First-principles data

formula, case, functional, remark, "d(Ru_ads–Si_surf), shortest [Å]", shortest bond from adsorbate Ru to surface Ru [Å], adsorbate Ru–P bond length [Å], "r_max(F–P), adsorbate-internal bonds [Å]", adsorbate Ru–H bond length [Å]
adsorbed RuH(PF3) on the mixed Ru/Si-terminated (110) surface of CsCl-type RuSi with a precoverage of 12.3 Si atoms per nm², 0.97 nm² surface supercell, rev-vdW-DF2, the surface itself rearranges, 2.32, 2.92, 2.15, 1.59, 1.65